Computed values

When rhombohedral Tm6ReO12 (space group R-3) is calculated with r2SCAN, the elastic modulus c11 is 245 GPa, the elastic modulus c12 is 156 GPa, the elastic modulus c13 is 106 GPa, the elastic modulus c33 is 286 GPa, the elastic modulus c44 is 76.1 GPa and the elastic modulus c14 is -22.6 GPa.
When monoclinic K2Al2O3F2 (space group C2/m) is calculated with r2SCAN, the elastic modulus c11 is 129 GPa, the elastic modulus c12 is 12.5 GPa, the elastic modulus c13 is 21.0 GPa, the elastic modulus c22 is 92.0 GPa, the elastic modulus c23 is 32.6 GPa and the elastic modulus c33 is 66.8 GPa.
We ran r2SCAN on orthorhombic SrAu2In2 (space group Pnma) and found that its elastic modulus c44 is 27.8 GPa, its elastic modulus c55 is 17.1 GPa and its elastic modulus c66 is 17.3 GPa.
When orthorhombic MoPd5 (space group Cmmm) is calculated with r2SCAN, the elastic modulus c44 is 97.2 GPa, the elastic modulus c55 is 115 GPa and the elastic modulus c66 is 102 GPa.
When tetragonal Y4PtIn3 (space group P4/mmm) is calculated with r2SCAN, the elastic modulus c11 is 96.5 GPa, the elastic modulus c12 is 53.8 GPa, the elastic modulus c13 is 62.8 GPa, the elastic modulus c33 is 81.0 GPa, the elastic modulus c44 is 43.7 GPa and the elastic modulus c66 is 40.4 GPa.
When monoclinic LaYIrGe2 (space group C2/m) is calculated with r2SCAN, the elastic modulus c44 is 53.0 GPa, the elastic modulus c55 is 54.9 GPa, the elastic modulus c66 is 35.9 GPa, the elastic modulus c15 is -9.2 GPa, the elastic modulus c25 is -5.1 GPa and the elastic modulus c35 is -20.0 GPa.
We ran r2SCAN+rVV10 on C18H14MnN8O4 (space group P-1) and found that its elastic modulus c45 is -0.3 GPa, its elastic modulus c46 is -0.4 GPa and its elastic modulus c56 is 2.6 GPa.
When tetragonal SrNi2P4 (space group I4/mmm) is calculated with r2SCAN, the elastic modulus c11 is 177 GPa, the elastic modulus c12 is 93.3 GPa, the elastic modulus c13 is 75.6 GPa, the elastic modulus c33 is 165 GPa, the elastic modulus c44 is 54.0 GPa and the elastic modulus c66 is 48.4 GPa.
When monoclinic CoAuS2 (space group P2/c) is calculated with r2SCAN, the elastic modulus c11 is 280 GPa, the elastic modulus c12 is 85.0 GPa, the elastic modulus c13 is 74.1 GPa, the elastic modulus c22 is 170 GPa, the elastic modulus c23 is 59.4 GPa and the elastic modulus c33 is 192 GPa.
We ran r2SCAN on monoclinic La2YScS6 (space group P2_1/c) and found that its elastic modulus c46 is 1.7 GPa.
We ran r2SCAN+rVV10 on monoclinic CsRbSiTeS2 (space group C2/m) and found that its elastic modulus c11 is 33.4 GPa, its elastic modulus c12 is 6.6 GPa, its elastic modulus c13 is 12.1 GPa, its elastic modulus c22 is 38.8 GPa, its elastic modulus c23 is 0.9 GPa and its elastic modulus c33 is 34.1 GPa.
When orthorhombic Cd4TeSe3 (space group Pmm2) is calculated with r2SCAN+rVV10, the elastic modulus c11 is 75.0 GPa, the elastic modulus c12 is 32.2 GPa, the elastic modulus c13 is 45.3 GPa, the elastic modulus c22 is 74.8 GPa, the elastic modulus c23 is 45.3 GPa and the elastic modulus c33 is 60.6 GPa.
We ran r2SCAN on monoclinic Pr2Re3B6 (space group C2/c) and found that its elastic modulus c44 is 123 GPa, its elastic modulus c55 is 136 GPa, its elastic modulus c66 is 113 GPa, its elastic modulus c15 is 36.6 GPa, its elastic modulus c25 is -6.4 GPa and its elastic modulus c35 is 0.7 GPa.
We ran r2SCAN on tetragonal CaYPd2 (space group P4/mmm) and found that its elastic modulus c11 is 120 GPa, its elastic modulus c12 is 58.8 GPa, its elastic modulus c13 is 57.1 GPa, its elastic modulus c33 is 122 GPa, its elastic modulus c44 is 29.0 GPa and its elastic modulus c66 is 33.7 GPa.
We ran r2SCAN on orthorhombic Fe3Co (space group Pmma) and found that its elastic modulus c11 is 288 GPa, its elastic modulus c12 is 154 GPa, its elastic modulus c13 is 147 GPa, its elastic modulus c22 is 337 GPa, its elastic modulus c23 is 93.4 GPa and its elastic modulus c33 is 357 GPa.
We ran r2SCAN on tetragonal RhPd2 (space group I4/mmm) and found that its elastic modulus c11 is 342 GPa, its elastic modulus c12 is 99.0 GPa, its elastic modulus c13 is 159 GPa, its elastic modulus c33 is 280 GPa, its elastic modulus c44 is 112 GPa and its elastic modulus c66 is 60.1 GPa.
We ran r2SCAN on rhombohedral Sc4MgRh2Cu (space group R-3m) and found that its elastic modulus c11 is 150 GPa, its elastic modulus c12 is 83.5 GPa, its elastic modulus c13 is 81.5 GPa, its elastic modulus c33 is 144 GPa, its elastic modulus c44 is 23.1 GPa and its elastic modulus c14 is -3.5 GPa.
We ran r2SCAN on tetragonal V4Mo4Cr (space group I4/mmm) and found that its elastic modulus c11 is 386 GPa, its elastic modulus c12 is 125 GPa, its elastic modulus c13 is 124 GPa, its elastic modulus c33 is 382 GPa, its elastic modulus c44 is 68.7 GPa and its elastic modulus c66 is 67.8 GPa.
When monoclinic Ca2Ru2B2C (space group C2/m) is calculated with r2SCAN, the elastic modulus c11 is 206 GPa, the elastic modulus c12 is 43.9 GPa, the elastic modulus c13 is 59.2 GPa, the elastic modulus c22 is 154 GPa, the elastic modulus c23 is 46.8 GPa and the elastic modulus c33 is 136 GPa.
When triclinic C16H26N2O7 (space group P1) is calculated with r2SCAN+rVV10, the elastic modulus c45 is -0.3 GPa, the elastic modulus c46 is -0.5 GPa and the elastic modulus c56 is 0.2 GPa.
We ran r2SCAN on trigonal Ti5Mn4 (space group P-3m1) and found that its elastic modulus c11 is 143 GPa, its elastic modulus c12 is 44.7 GPa, its elastic modulus c13 is 37.6 GPa, its elastic modulus c33 is 186 GPa, its elastic modulus c44 is 51.6 GPa and its elastic modulus c14 is 3.1 GPa.
When monoclinic Y4NiRh (space group C2/c) is calculated with r2SCAN (remark: elastically unstable), the elastic modulus c44 is 8.1 GPa, the elastic modulus c55 is 19.3 GPa, the elastic modulus c66 is -1.6 GPa, the elastic modulus c15 is 3.1 GPa, the elastic modulus c25 is 8.6 GPa and the elastic modulus c35 is 0.2 GPa.
When TiNi3 (space group P63/mmc) is calculated with r2SCAN, the elastic modulus c11 is 363 GPa, the elastic modulus c12 is 151 GPa, the elastic modulus c13 is 123 GPa, the elastic modulus c33 is 402 GPa and the elastic modulus c44 is 68.8 GPa.
When ZnMn2F6 (space group Pnnm) is calculated with r2SCAN+U, the elastic modulus c11 is 47.9 GPa, the elastic modulus c12 is 44.9 GPa, the elastic modulus c13 is 52.5 GPa, the elastic modulus c22 is 133 GPa, the elastic modulus c23 is 56.8 GPa and the elastic modulus c33 is 109 GPa.